Relaxed structures from a DFT study of an N dangling bond (backed by two Si) near the interface of Si3N4 on GaN(1-100)

They can include metastable forms and reference structures, such as a clean host or a free molecule. Learned potentials proposed many of the starting structures, and made any amorphous part.

A periodic cell (Ga80H17N150Si50, charge +1), relaxed in HSE06:
297
Lattice="12.7344 0 0 0 10.3688 0 -0.7444 -0.0573 24.4299" pbc="T T T"
H 7.713 9.904 0.002
Ga 4.684 2.424 0.452
Ga 10.94 2.442 0.529
Ga 7.785 2.593 0.455
N 4.556 4.472 0.525
N 1.43 9.615 0.614
Ga 1.467 2.532 0.658
N 1.295 4.58 0.691
N 7.689 4.606 0.704
N 10.846 9.695 0.693
N 10.828 4.458 0.752
Ga 1.282 7.692 0.911
Ga 10.837 7.73 0.94
Ga 4.553 7.751 0.929
N 4.734 9.691 0.853
Ga 7.714 7.711 0.976
N 7.77 9.65 0.987
N 9.338 1.949 1.545
Ga 12.544 10.339 1.517
N 3.095 1.932 1.599
N 12.545 1.923 1.556
N 6.253 1.989 1.581
Ga 2.952 5.137 1.574
Ga 3.033 10.341 1.637
Ga 9.356 0.011 1.738
Ga 6.1 5.127 1.686
Ga 9.279 5.137 1.741
Ga 12.446 5.146 1.689
Ga 6.22 0.052 1.793
N 2.915 7.088 1.756
N 6.099 7.062 1.843
N 12.42 7.105 1.849
N 9.285 7.074 1.886
Ga 12.528 2.542 3.433
Ga 3.028 2.559 3.444
Ga 9.343 2.555 3.444
N 2.975 4.514 3.442
N 12.535 9.72 3.423
Ga 6.185 2.569 3.455
N 6.13 4.508 3.513
N 12.498 4.494 3.512
N 2.985 9.699 3.475
N 9.31 4.494 3.551
Ga 2.943 7.735 3.57
Ga 6.13 7.748 3.622
Ga 12.485 7.76 3.619
N 6.17 9.711 3.589
N 9.361 9.713 3.557
Ga 9.316 7.75 3.652
N 1.406 1.933 4.372
N 4.596 1.929 4.415
N 7.765 1.93 4.415
N 10.942 1.926 4.393
Ga 1.377 5.14 4.402
Ga 4.538 5.152 4.43
Ga 1.386 10.348 4.377
Ga 4.559 10.347 4.444
Ga 10.971 10.346 4.418
Ga 7.72 5.149 4.46
Ga 10.916 5.14 4.457
N 1.359 7.098 4.486
N 4.526 7.105 4.503
N 7.714 7.1 4.531
N 10.909 7.096 4.535
Ga 7.766 10.35 4.469
Ga 1.399 2.56 6.232
N 1.394 9.702 6.23
Ga 4.582 2.566 6.262
Ga 7.757 2.56 6.267
Ga 10.945 2.553 6.253
N 1.39 4.512 6.258
N 4.558 4.517 6.277
N 7.73 4.508 6.296
N 10.922 4.502 6.298
Ga 1.374 7.741 6.303
Ga 4.546 7.747 6.322
Ga 7.726 7.742 6.34
Ga 10.918 7.737 6.34
N 4.559 9.704 6.279
N 7.76 9.697 6.288
N 10.966 9.697 6.263
N -0.185 1.92 7.188
N 2.984 1.933 7.195
N 6.167 1.931 7.218
N 9.356 1.918 7.197
Ga -0.205 5.137 7.191
Ga 6.144 5.15 7.22
Ga 9.321 5.133 7.219
Ga 2.972 5.152 7.206
N -0.215 7.093 7.226
N 2.956 7.107 7.235
N 9.315 7.087 7.243
Ga -0.175 10.335 7.174
Ga 2.968 10.346 7.178
Ga 6.162 10.345 7.173
Ga 9.364 10.333 7.158
N 6.133 7.105 7.252
Ga -0.171 2.546 9.038
Ga 9.358 2.543 9.045
Ga 2.999 2.583 9.037
N -0.197 4.495 9.036
Ga -0.229 7.731 9.042
N -0.15 9.689 9.017
N 2.989 9.711 9.021
N 6.176 9.71 8.998
N 9.366 9.671 8.973
Ga 6.174 2.574 9.068
N 2.991 4.532 9.062
N 6.151 4.518 9.065
N 9.305 4.489 9.069
Ga 9.296 7.715 9.062
Ga 2.959 7.753 9.053
Ga 6.136 7.752 9.075
Ga 4.592 0.021 9.888
Ga 10.922 5.092 9.942
N 10.894 7.045 9.937
Ga 7.789 10.325 9.873
Ga 10.961 10.302 9.861
N 1.432 1.925 10.004
N 7.778 1.917 10.007
N 10.97 1.887 9.97
N 4.57 1.979 10.025
Ga 1.386 5.146 9.965
Ga 7.717 5.126 10.033
Ga 4.585 5.161 10.017
N 1.353 7.107 9.971
N 4.54 7.117 9.995
N 7.707 7.081 10.036
Ga 1.429 10.338 9.978
N 11 9.598 11.637
Ga 10.826 7.65 11.74
N 7.837 9.632 11.661
N 4.665 9.761 11.672
Ga 11.013 2.488 11.815
Ga 1.479 2.567 11.838
N 10.929 4.428 11.767
N 1.399 4.517 11.803
Ga 1.29 7.765 11.771
Ga 4.486 7.805 11.79
Ga 7.806 2.558 11.859
Ga 4.585 2.65 11.885
N 7.655 4.504 11.902
N 4.613 4.6 11.89
Ga 7.646 7.704 11.874
N 1.482 9.72 11.852
Ga 6.292 0.006 12.548
Ga 9.445 10.149 12.556
N 6.194 1.918 12.681
Ga -0.228 5.08 12.739
N -0.342 7.092 12.693
N 2.848 7.131 12.73
Ga -0.177 10.319 12.659
N 9.424 1.713 12.787
N -0.072 1.908 12.778
Ga 9.328 4.886 12.772
Ga 2.952 5.186 12.771
N 9.258 6.869 12.798
Ga 3.185 10.332 12.788
N 6.011 7.312 12.927
N 3.049 1.924 12.987
Ga 6.117 5.252 13.045
H 6.197 2.121 13.681
H 11.977 9.801 14.006
N 3.924 9.149 14.184
Si 12.253 7.859 14.282
Si 2.673 8.012 14.262
Si 5.53 8.471 14.344
N 9.383 9.111 14.264
N 6.669 9.744 14.297
N 9.29 3.828 14.371
N -0.254 4.172 14.379
N 3.174 4.346 14.41
Si 9.636 2.156 14.505
Si -0.066 2.491 14.483
Si 9.214 7.333 14.485
Si 2.921 2.666 14.649
N 1.074 8.561 14.634
N 10.588 8.28 14.881
N 6.009 4.958 14.997
N 11.228 1.814 15.109
Si 8.091 9.956 15.224
N 1.411 2.193 15.403
Si 4.465 4.402 15.531
N 8.375 6.212 15.5
N -0.197 6.627 15.457
N 8.698 1.152 15.636
H 11.28 0.971 15.665
N 2.741 7.075 15.682
N 4.273 2.639 15.803
Si -0.473 5.009 15.832
N 5.544 7.536 15.766
Si 9.127 4.58 15.877
Si 6.698 6.241 16.069
Si 1.131 7.502 16.062
H 7.253 3.451 16.543
N 10.694 4.839 16.518
N 7.869 8.913 16.518
H 6.879 8.684 16.598
Si 4.103 7.094 16.67
N 2.206 0.13 16.904
N 8.209 3.468 16.888
N 4.242 5.364 16.979
Si 1.61 1.774 17.141
H 1.531 4.986 17.069
N 0.568 4.687 17.198
Si 8.658 1.818 17.32
Si 4.404 2.241 17.476
N 0.778 8.044 17.586
H 9.936 9.754 17.732
N 6.6 6.221 17.894
Si 1.026 9.736 17.873
N 12.04 9.987 17.941
N 4.763 0.604 18.025
N 3.802 8.101 18.044
Si 8.552 9.406 18
N 2.832 2.552 18.126
Si 10.805 5.369 18.119
Si 3.411 9.85 18.095
N 0.22 2.071 18.226
N 5.605 3.289 18.23
N 7.706 0.591 18.256
N 10.083 2.107 18.29
Si 5.344 5.083 18.255
N 10.862 7.051 18.341
Si 12.046 8.231 18.462
Si 11.508 1.08 18.718
Si 0.346 3.783 18.671
H 2.34 6.185 18.845
Si 6.179 0.254 19.026
N 9.289 5.129 18.98
N 8.404 8.045 19.014
N 11.544 4.243 19.212
N 2.085 9.867 19.244
Si 6.797 7.48 19.306
Si 9.943 3.529 19.413
Si 9.506 6.829 19.43
Si 3.405 7.013 19.401
N 5.983 8.986 19.404
N 4.772 5.882 19.703
Si 2.727 2.92 19.846
Si 5.776 2.772 19.904
N 1.546 4.212 19.885
H 7.487 4.354 19.893
N -0.164 8.395 20.067
H 5.309 8.93 20.164
N 11.051 0.483 20.364
N 6.009 1.175 20.497
N 4.293 3.289 20.481
Si 1.468 8.937 20.517
N 6.934 3.847 20.586
N 2.806 7.839 20.8
N 9.431 2.836 20.929
H 12.062 3.361 20.936
N 2.082 1.841 20.979
N 9.953 6.871 21.04
N 6.845 7.224 21.032
Si 4.776 4.81 21.111
H 10.673 6.175 21.249
Si 11.863 9.523 21.168
H 2.734 1.161 21.339
H 6.932 6.266 21.33
Si 1.736 5.005 21.451
Si 10.607 1.724 21.561
N -0.657 2.56 21.557
N 0.685 9.784 21.809
Si 8.007 3.243 21.88
N 3.342 5.233 21.865
Si 0.938 2.339 22.146
Si 5.881 1.013 22.302
N 1.152 6.405 22.353
Si 9.766 7.829 22.403
H 11.56 3.926 22.464
Si 2.614 7.456 22.495
Si 6.925 8.269 22.462
N 10.959 9.067 22.522
N 1.204 3.937 22.644
N 5.569 4.855 22.684
N 8.501 9.034 22.659
N 5.736 9.595 22.675
N 7.108 2.109 22.905
N 8.437 4.606 22.861
N 11.445 4.865 22.864
N 2.684 9.189 23.097
N 10.127 1.327 23.196
N 4.424 1.261 23.302
Si 0.324 5.209 23.424
Si 4.06 5.299 23.427
Si 9.823 10.027 23.387
Si 1.214 10.089 23.38
Si 6.984 5.334 23.531
Si 4.178 9.928 23.531
N 1.016 1.4 23.553
Si 9.944 5.163 23.584
N 9.879 6.825 23.748
N 3.731 6.93 23.678
N 6.882 7.03 23.662
H 0.006 6.817 24.086

A periodic cell (Ga80H17N150Si50, net moment 1 μB), relaxed in HSE06:
297
Lattice="12.7344 0 0 0 10.3688 0 -0.7444 -0.0573 24.4299" pbc="T T T"
Ga 4.685 2.423 0.452
Ga 10.939 2.441 0.526
Ga 7.785 2.594 0.452
N 4.558 4.471 0.527
N 1.428 9.611 0.616
Ga 1.466 2.529 0.657
N 1.294 4.578 0.695
N 7.691 4.609 0.701
N 10.846 9.694 0.69
N 10.828 4.459 0.752
Ga 1.281 7.689 0.911
Ga 10.837 7.729 0.934
Ga 4.553 7.751 0.93
N 4.733 9.691 0.854
Ga 7.715 7.712 0.966
N 7.769 9.651 0.982
N 9.338 1.95 1.543
Ga 12.542 10.337 1.518
N 3.094 1.932 1.598
N 12.543 1.922 1.555
N 6.254 1.991 1.58
Ga 2.953 5.136 1.576
Ga 3.031 10.34 1.636
Ga 9.356 0.012 1.735
Ga 6.103 5.128 1.685
Ga 9.279 5.138 1.74
Ga 12.444 5.145 1.691
Ga 6.22 0.054 1.793
N 2.915 7.087 1.756
N 6.102 7.064 1.839
N 12.417 7.104 1.849
N 9.284 7.077 1.881
Ga 12.524 2.542 3.434
Ga 3.024 2.56 3.445
Ga 9.341 2.556 3.444
N 2.972 4.515 3.442
N 12.529 9.72 3.422
Ga 6.183 2.571 3.455
N 6.13 4.511 3.511
N 9.307 4.497 3.549
N 12.494 4.494 3.512
N 2.979 9.7 3.473
Ga 2.94 7.736 3.571
Ga 6.131 7.751 3.621
Ga 9.314 7.752 3.65
Ga 12.481 7.76 3.62
N 6.169 9.714 3.587
N 9.358 9.716 3.554
N 1.402 1.933 4.369
N 4.593 1.932 4.411
N 7.763 1.933 4.412
N 10.939 1.927 4.392
Ga 1.373 5.14 4.404
Ga 4.537 5.154 4.431
Ga 1.379 10.348 4.381
Ga 4.555 10.349 4.442
Ga 10.965 10.347 4.423
Ga 10.913 5.142 4.461
Ga 7.719 5.153 4.463
N 1.355 7.099 4.484
N 4.526 7.108 4.497
N 7.714 7.104 4.531
N 10.905 7.098 4.535
Ga 7.765 10.353 4.471
Ga 1.39 2.559 6.235
N 1.38 9.702 6.229
Ga 4.577 2.569 6.262
Ga 7.754 2.565 6.27
Ga 10.939 2.553 6.258
N 1.385 4.512 6.256
N 4.556 4.521 6.273
N 7.727 4.513 6.294
N 10.916 4.503 6.297
Ga 1.367 7.741 6.305
Ga 7.725 7.747 6.345
Ga 10.911 7.738 6.346
Ga 4.546 7.751 6.321
N 4.55 9.708 6.271
N 7.756 9.702 6.286
N 10.956 9.698 6.263
Ga 6.153 -0.017 7.169
N -0.193 1.918 7.188
N 2.978 1.933 7.186
N 6.161 1.938 7.211
N 9.35 1.921 7.196
Ga -0.211 5.134 7.197
Ga 9.318 5.138 7.228
Ga 2.969 5.152 7.205
Ga 6.142 5.157 7.224
N -0.22 7.091 7.223
N 2.955 7.107 7.224
N 9.311 7.092 7.249
Ga -0.189 10.332 7.187
Ga 2.956 10.346 7.177
Ga 9.358 10.335 7.173
N 6.131 7.112 7.25
Ga -0.185 2.535 9.049
Ga 2.988 2.581 9.034
N -0.204 4.486 9.034
Ga -0.238 7.723 9.048
Ga 2.959 7.752 9.046
N -0.175 9.681 9.024
N 2.968 9.71 9.01
N 6.158 9.72 8.982
N 9.35 9.676 8.982
Ga 9.352 2.548 9.051
Ga 6.169 2.586 9.068
N 2.989 4.53 9.053
N 6.151 4.53 9.063
N 9.3 4.496 9.068
Ga 9.292 7.72 9.082
Ga 6.14 7.763 9.083
Ga 4.572 0.027 9.876
N 10.895 7.046 9.946
N 1.359 7.092 9.946
Ga 7.764 10.342 9.876
Ga 10.941 10.288 9.904
N 1.424 1.91 9.994
N 7.768 1.937 9.999
N 10.955 1.876 9.972
N 4.56 1.986 10.011
Ga 1.383 5.132 9.963
Ga 7.716 5.147 10.046
Ga 10.917 5.093 9.954
Ga 4.582 5.17 10.016
N 4.539 7.123 9.986
N 7.703 7.099 10.048
Ga 1.406 10.323 9.988
N 7.772 9.669 11.644
N 4.622 9.772 11.65
Ga 1.305 7.737 11.75
N 10.954 9.585 11.681
Ga 1.466 2.529 11.838
Ga 10.985 2.463 11.829
N 10.914 4.404 11.761
N 1.41 4.474 11.789
Ga 10.834 7.639 11.774
Ga 4.492 7.815 11.787
Ga 7.804 2.584 11.862
Ga 4.573 2.663 11.876
N 7.663 4.535 11.908
N 4.617 4.61 11.883
Ga 7.667 7.743 11.913
N 1.445 9.695 11.85
Ga 6.237 0.033 12.543
N -0.291 6.988 12.636
Ga 9.373 10.14 12.612
N 6.18 1.954 12.652
Ga -0.225 4.991 12.72
N 2.86 7.1 12.707
Ga -0.218 10.259 12.726
N 9.392 1.727 12.79
N -0.088 1.86 12.758
Ga 9.336 4.942 12.793
Ga 2.953 5.165 12.762
N 9.284 6.917 12.798
Ga 3.145 10.325 12.775
N 6.008 7.357 12.937
N 3.04 1.923 12.983
Ga 6.127 5.289 13.047
H 6.173 2.132 13.656
H 11.968 9.848 14.107
Si 2.676 7.972 14.236
N 3.858 9.149 14.151
N 8.991 9.175 14.202
Si -0.335 7.565 14.278
N 9.297 3.864 14.374
N -0.295 4.067 14.357
N 3.182 4.344 14.411
Si 5.468 8.531 14.352
N 6.411 9.933 14.361
Si 9.593 2.179 14.511
Si -0.095 2.403 14.465
Si 9.316 7.514 14.491
N 1.079 8.486 14.615
Si 2.917 2.664 14.651
N 6.027 4.991 14.997
N 10.898 7.836 15.001
N 11.182 1.775 15.115
Si 7.903 10.025 15.196
N 1.406 2.159 15.397
N 0.131 6.379 15.412
Si 4.483 4.418 15.527
N 8.428 6.301 15.496
H 11.199 0.867 15.561
N 8.605 1.209 15.63
N 2.825 7.104 15.689
N 4.273 2.652 15.808
Si -0.404 4.867 15.843
N 5.557 7.56 15.753
Si 9.161 4.659 15.862
Si 6.758 6.304 16.041
Si 1.222 7.463 16.083
H 7.303 3.502 16.475
N 10.747 4.846 16.514
N 7.704 9.018 16.544
Si 4.164 7.104 16.682
H 6.723 8.795 16.679
N 2.216 0.119 16.905
N 8.235 3.537 16.882
N 4.26 5.367 16.985
Si 1.611 1.764 17.14
H 1.565 4.899 17.094
N 0.618 4.558 17.218
Si 8.647 1.868 17.3
Si 4.412 2.246 17.476
N 0.783 8.033 17.572
H 9.904 9.769 17.611
N 6.606 6.257 17.894
Si 1.028 9.728 17.865
N 12.038 9.967 17.94
N 4.77 0.608 18.033
Si 8.526 9.453 17.958
N 2.837 2.536 18.136
Si 10.838 5.357 18.118
N 3.826 8.101 18.063
Si 3.419 9.848 18.099
N 5.614 3.293 18.238
Si 5.368 5.094 18.25
N 7.723 0.653 18.293
N 0.229 2.025 18.256
N 10.089 2.115 18.28
N 10.89 7.036 18.341
Si 12.055 8.224 18.449
Si 11.497 1.063 18.706
Si 0.358 3.729 18.704
H 2.336 6.188 18.848
Si 6.196 0.276 19.027
N 9.314 5.131 18.976
N 8.441 8.072 18.978
N 11.56 4.228 19.226
N 2.085 9.853 19.242
Si 6.838 7.508 19.28
Si 9.952 3.525 19.406
Si 9.523 6.838 19.405
Si 3.413 7.004 19.402
N 6.018 9.005 19.401
N 4.766 5.866 19.704
Si 5.783 2.775 19.907
Si 2.743 2.902 19.855
N 1.556 4.188 19.907
H 7.498 4.353 19.894
N -0.16 8.386 20.062
H 5.326 8.935 20.142
N 11.047 0.474 20.361
N 6.009 1.18 20.508
N 4.301 3.28 20.496
Si 1.469 8.925 20.513
N 6.944 3.848 20.588
N 2.807 7.83 20.803
N 9.439 2.835 20.929
H 12.063 3.353 20.941
N 2.092 1.826 20.99
N 9.947 6.875 21.027
N 6.864 7.233 21.01
Si 4.776 4.809 21.109
H 10.662 6.174 21.233
Si 11.864 9.515 21.16
H 2.733 1.133 21.344
H 6.982 6.275 21.299
Si 1.742 4.989 21.461
Si 10.61 1.716 21.555
N -0.652 2.55 21.56
N 0.686 9.773 21.808
Si 8.015 3.239 21.877
N 3.345 5.229 21.872
Si 0.943 2.328 22.148
Si 5.882 1.015 22.299
N 1.155 6.392 22.36
Si 9.768 7.828 22.394
Si 6.929 8.27 22.447
H 11.562 3.916 22.466
Si 2.617 7.447 22.495
N 10.962 9.063 22.52
N 1.21 3.924 22.657
N 5.572 4.854 22.684
N 8.504 9.034 22.656
N 5.737 9.594 22.673
N 7.111 2.109 22.907
N 8.442 4.604 22.86
N 11.448 4.855 22.867
N 2.685 9.183 23.101
N 10.129 1.324 23.194
N 4.427 1.258 23.306
Si 0.327 5.198 23.427
Si 4.067 5.297 23.43
Si 9.826 10.023 23.383
Si 1.213 10.079 23.379
Si 6.987 5.335 23.525
Si 4.18 9.925 23.531
N 1.015 1.389 23.556
Si 9.947 5.161 23.582
N 9.883 6.823 23.74
N 3.736 6.927 23.68
N 6.887 7.031 23.65
H 0.008 6.817 24.085
H 6.967 9.848 24.427

A periodic cell (Ga80H17N150Si50, charge -1), relaxed in HSE06:
297
Lattice="12.7344 0 0 0 10.3688 0 -0.7444 -0.0573 24.4299" pbc="T T T"
Ga 4.684 2.424 0.453
Ga 10.938 2.44 0.523
Ga 7.785 2.596 0.45
N 4.558 4.473 0.531
N 1.426 9.611 0.618
Ga 1.465 2.528 0.656
N 1.293 4.579 0.699
N 7.69 4.612 0.701
N 10.845 9.693 0.689
N 10.826 4.46 0.753
Ga 1.279 7.689 0.912
Ga 10.836 7.728 0.932
Ga 4.551 7.753 0.931
N 4.733 9.693 0.857
Ga 7.714 7.714 0.963
N 7.769 9.654 0.981
N 9.338 1.952 1.542
Ga 12.541 10.337 1.519
N 3.093 1.934 1.598
N 12.542 1.923 1.554
N 6.254 1.994 1.581
Ga 2.952 5.138 1.58
Ga 3.029 10.342 1.636
Ga 9.356 0.013 1.735
Ga 6.103 5.131 1.687
Ga 9.278 5.14 1.741
Ga 12.441 5.146 1.694
Ga 6.221 0.056 1.794
N 2.913 7.089 1.757
N 6.103 7.068 1.839
N 9.283 7.08 1.88
N 12.415 7.105 1.851
Ga 12.522 2.543 3.436
Ga 3.022 2.562 3.447
Ga 9.341 2.559 3.446
N 2.971 4.517 3.443
N 12.527 9.722 3.422
Ga 6.184 2.574 3.458
N 6.13 4.514 3.511
N 9.307 4.499 3.548
N 12.492 4.496 3.513
N 2.978 9.704 3.473
Ga 2.938 7.739 3.573
Ga 6.132 7.754 3.622
Ga 12.479 7.762 3.623
N 6.17 9.718 3.587
N 9.358 9.718 3.552
Ga 9.314 7.754 3.651
N 1.4 1.936 4.369
N 4.593 1.935 4.409
N 7.763 1.937 4.412
N 10.938 1.93 4.393
Ga 1.371 5.143 4.409
Ga 4.537 5.158 4.434
Ga 10.964 10.349 4.429
Ga 1.377 10.35 4.385
Ga 4.554 10.352 4.443
Ga 10.912 5.144 4.467
Ga 7.719 5.157 4.467
N 1.354 7.102 4.484
N 4.526 7.112 4.493
N 7.715 7.109 4.531
N 10.904 7.101 4.537
Ga 7.767 10.357 4.476
Ga 1.387 2.561 6.24
N 1.376 9.704 6.229
Ga 4.576 2.573 6.264
Ga 7.755 2.569 6.276
Ga 10.938 2.555 6.264
N 1.382 4.514 6.255
N 4.556 4.524 6.271
N 7.728 4.517 6.293
N 10.915 4.506 6.297
Ga 1.364 7.743 6.311
Ga 4.545 7.755 6.321
N 4.549 9.712 6.267
N 7.759 9.707 6.287
N 10.955 9.7 6.265
Ga 10.91 7.74 6.353
Ga 7.728 7.751 6.351
Ga 6.154 -0.012 7.169
N -0.195 1.919 7.189
N 2.977 1.936 7.182
N 6.16 1.943 7.207
N 9.35 1.924 7.197
Ga -0.212 5.136 7.206
Ga 9.317 5.143 7.237
Ga 2.968 5.156 7.208
Ga 6.142 5.162 7.228
N 2.955 7.11 7.217
N 6.13 7.116 7.242
N 12.512 7.093 7.225
Ga -0.192 10.332 7.199
Ga 2.954 10.349 7.179
Ga 9.36 10.337 7.187
N 9.312 7.098 7.254
Ga 2.985 2.583 9.037
N -0.207 4.486 9.036
N 2.989 4.531 9.048
Ga 2.959 7.755 9.046
N -0.179 9.679 9.029
N 2.966 9.712 9.005
N 6.159 9.726 8.974
N 9.355 9.68 8.992
Ga -0.19 2.533 9.06
Ga 6.169 2.593 9.072
Ga 9.354 2.551 9.061
N 6.15 4.536 9.06
N 9.3 4.5 9.068
Ga -0.242 7.72 9.062
Ga 9.296 7.723 9.1
Ga 6.14 7.769 9.081
Ga 4.573 0.032 9.871
Ga 7.764 -0.021 9.883
N 1.366 7.091 9.935
Ga 10.944 10.278 9.939
N 1.424 1.904 9.988
N 7.766 1.944 9.996
N 10.952 1.869 9.974
N 4.558 1.992 10.005
Ga 1.383 5.132 9.968
Ga 10.915 5.101 9.967
Ga 4.581 5.175 10.018
N 4.54 7.127 9.978
N 7.695 7.107 10.038
N 10.897 7.053 9.961
Ga 1.403 10.317 9.998
Ga 7.714 5.157 10.054
N 7.767 9.684 11.642
N 4.622 9.779 11.637
N 10.964 9.577 11.718
Ga 1.464 2.519 11.839
Ga 10.978 2.456 11.839
N 10.901 4.393 11.757
N 1.42 4.455 11.78
Ga 10.849 7.625 11.831
Ga 1.306 7.724 11.754
Ga 4.493 7.822 11.786
N 1.445 9.689 11.848
Ga 7.806 2.591 11.868
Ga 4.57 2.669 11.878
N 7.659 4.539 11.906
N 4.616 4.615 11.879
Ga 7.667 7.76 11.918
Ga 6.233 0.041 12.548
N 6.177 1.963 12.645
N -0.248 6.924 12.598
Ga 9.371 10.131 12.649
N -0.09 1.856 12.746
Ga -0.225 4.958 12.713
N 2.874 7.094 12.694
N 9.383 1.732 12.792
Ga 9.333 4.969 12.799
Ga 2.948 5.165 12.761
N 9.245 6.931 12.757
Ga -0.209 10.24 12.776
Ga 3.141 10.328 12.763
N 6.002 7.372 12.934
N 3.039 1.924 12.982
Ga 6.128 5.304 13.045
H 6.168 2.136 13.65
N 3.846 9.159 14.125
Si 2.672 7.975 14.219
N 8.92 9.187 14.205
H 12.04 9.963 14.197
N -0.338 4.033 14.348
Si -0.322 7.399 14.293
N 9.288 3.881 14.373
N 3.178 4.344 14.409
Si 5.456 8.553 14.351
N 6.351 9.983 14.38
Si 9.575 2.195 14.514
Si -0.116 2.381 14.457
Si 9.372 7.55 14.467
N 1.063 8.437 14.58
Si 2.909 2.666 14.651
N 10.929 7.586 14.867
N 6.015 5.003 14.992
N 11.158 1.773 15.124
Si 7.863 10.035 15.189
N 1.398 2.154 15.396
N 0.351 6.25 15.374
H 11.162 0.837 15.51
Si 4.476 4.43 15.526
N 8.426 6.318 15.493
N 8.573 1.229 15.628
N 2.883 7.171 15.694
N 4.264 2.662 15.815
Si -0.376 4.845 15.837
N 5.578 7.577 15.751
Si 9.178 4.702 15.852
Si 6.774 6.316 16.025
Si 1.263 7.45 16.064
H 7.329 3.523 16.448
N 10.772 4.846 16.515
N 7.666 9.057 16.561
Si 4.199 7.124 16.688
H 6.693 8.809 16.696
N 2.221 0.121 16.904
N 8.251 3.562 16.879
N 4.262 5.38 16.986
Si 1.607 1.766 17.137
H 1.554 4.891 17.119
N 0.622 4.511 17.235
Si 8.644 1.887 17.287
Si 4.41 2.251 17.477
N 0.783 8.027 17.547
H 9.898 9.781 17.59
Si 1.027 9.72 17.845
N 6.602 6.271 17.901
N 12.036 9.959 17.936
N 4.77 0.613 18.04
Si 8.522 9.471 17.951
N 2.835 2.531 18.143
Si 10.854 5.348 18.114
N 3.845 8.108 18.081
Si 3.419 9.85 18.1
N 5.609 3.299 18.244
Si 5.368 5.102 18.248
N 7.732 0.678 18.31
N 0.23 2.007 18.272
N 10.09 2.115 18.279
N 10.902 7.025 18.347
Si 12.062 8.216 18.432
Si 11.493 1.056 18.697
Si 0.354 3.709 18.718
H 2.326 6.199 18.848
Si 6.204 0.286 19.024
N 9.322 5.129 18.975
N 8.456 8.082 18.972
N 11.562 4.22 19.243
N 2.079 9.845 19.234
Si 6.853 7.518 19.269
Si 9.951 3.522 19.401
Si 9.53 6.836 19.393
Si 3.413 7.004 19.401
N 6.038 9.017 19.405
N 4.753 5.856 19.708
Si 5.781 2.778 19.908
Si 2.744 2.895 19.858
N 1.556 4.179 19.919
H 7.496 4.354 19.893
N -0.161 8.382 20.053
H 5.327 8.939 20.125
N 11.046 0.47 20.36
N 6.008 1.184 20.513
N 4.298 3.273 20.509
Si 1.465 8.919 20.504
N 6.943 3.85 20.591
N 2.804 7.827 20.807
N 9.437 2.831 20.929
H 12.058 3.343 20.938
N 2.088 1.819 20.992
N 9.939 6.871 21.024
N 6.862 7.236 21.002
Si 4.77 4.807 21.109
H 10.654 6.169 21.227
Si 11.863 9.509 21.151
H 2.713 1.105 21.331
H 6.987 6.277 21.288
Si 1.742 4.981 21.465
Si 10.607 1.712 21.552
N -0.656 2.549 21.569
N 0.684 9.763 21.808
Si 8.014 3.238 21.874
N 3.343 5.228 21.881
Si 0.941 2.323 22.148
Si 5.879 1.017 22.297
N 1.153 6.385 22.365
Si 9.766 7.825 22.388
Si 6.926 8.27 22.44
H 11.563 3.912 22.467
Si 2.615 7.444 22.495
N 10.961 9.059 22.516
N 1.212 3.916 22.665
N 5.571 4.854 22.686
N 8.502 9.032 22.655
N 5.736 9.595 22.675
N 7.109 2.11 22.909
N 8.441 4.602 22.862
N 11.449 4.85 22.873
N 2.684 9.182 23.105
N 10.126 1.32 23.194
N 4.426 1.258 23.309
Si 0.327 5.193 23.43
Si 4.067 5.298 23.433
Si 9.826 10.02 23.38
Si 1.21 10.075 23.377
Si 6.987 5.335 23.522
Si 4.179 9.925 23.532
N 1.01 1.384 23.557
Si 9.946 5.16 23.582
N 6.886 7.032 23.647
N 9.883 6.822 23.738
N 3.735 6.928 23.683
H 0.008 6.823 24.084
H 6.965 9.85 24.425
